Simulation summary

Ba2B3S6Br in #174 by HSE06 → E_form -1.2 eV per atom
TcRu2RhB6 in P3m1 by r2SCAN → E_form -0.4 eV per atom
Be2K2O3 in #199 by r²SCAN+rVV10 → E_form -2.3 eV per atom
BaSn in Cmcm by r2SCAN → E_form -0.8 eV per atom
Be2Mo6C7 in #160 by r2SCAN → E_form -0.2 eV per atom
AgYS2 in Fd-3m by r2SCAN → E_form -1.5 eV per atom
Pt2Th2Te in #139 by PBE → E_form -1.0 eV per atom
BiTlF4 in #166 by r2SCAN → E_form -2.4 eV per atom
In7Nb2C in #166 by PBEsol → E_form -0.2 eV per atom
Mo2O6·H2O in #146 by r²SCAN+rVV10 → E_form -1.8 eV per atom
Sc3RhO6 in C2/m by r²SCAN+rVV10 → E_form -3.0 eV per atom
CsGeClF2 in #11 by r²SCAN+rVV10 → E_form -2.3 eV per atom